When Mg at the fcc Cu Σ7(111) twist grain boundary (area per solute atom of 1.16 nm²) is calculated with RPBE (remark: the same calculation in r2SCAN missed its lab check), the E_seg at the most favorable segregation site, relative to a substitutional site in bulk Cu (negative if bound) is -0.17 eV.